At the r2SCAN level, Zr2TiPd5 (space group I4/mmm) (remark: doubtful: the cell and its end members may not have kept one structure) shows an excess enthalpy over a mechanical mixture of P4/mmm Ti3Pd5 and P4/mmm Zr3Pd5 of 5.593 meV/atom. At the PET-OMat-S (machine-learned potential) level, Zr5TiPd10 (space group #107) (remark: doubtful: the cell and its end members may not have kept one structure) shows an excess enthalpy over a mechanical mixture of P4/mmm Ti3Pd5 and P4/mmm Zr3Pd5 of 5.101 meV/atom.